First-principles data

L-Mg2NF, electrons as charge carriers / r2SCAN with spin–orbit coupling / Seebeck coefficient at 900 K and a carrier concentration of 1e+18 cm⁻³: -488 uV/K / Seebeck coefficient at 900 K and a carrier concentration of 1e+19 cm⁻³: -292 uV/K / Seebeck coefficient at 900 K and a carrier concentration of 1e+20 cm⁻³: -121 uV/K
MgBeSe2 [Cm, no. 8], electrons as charge carriers / HSE06 with spin–orbit coupling / Seebeck coefficient at 900 K and a carrier concentration of 1e+18 cm⁻³: -637 uV/K / Seebeck coefficient at 900 K and a carrier concentration of 1e+19 cm⁻³: -439 uV/K / Seebeck coefficient at 900 K and a carrier concentration of 1e+20 cm⁻³: -246 uV/K / Seebeck coefficient at 900 K and a carrier concentration of 1e+21 cm⁻³: -86 uV/K
CdZnSeS [R3m, no. 160], electrons as charge carriers / r2SCAN with spin–orbit coupling / Seebeck coefficient at 900 K and a carrier concentration of 1e+18 cm⁻³: -394 uV/K / Seebeck coefficient at 900 K and a carrier concentration of 1e+19 cm⁻³: -208 uV/K / Seebeck coefficient at 900 K and a carrier concentration of 1e+20 cm⁻³: -75 uV/K
Li4WO5 [P-1, no. 2], positive charge carriers (holes) / r2SCAN with spin–orbit coupling / Seebeck coefficient at 900 K and a carrier concentration of 1e+18 cm⁻³: 862 uV/K / Seebeck coefficient at 900 K and a carrier concentration of 1e+19 cm⁻³: 664 uV/K / Seebeck coefficient at 900 K and a carrier concentration of 1e+20 cm⁻³: 466 uV/K / Seebeck coefficient at 900 K and a carrier concentration of 1e+21 cm⁻³: 268 uV/K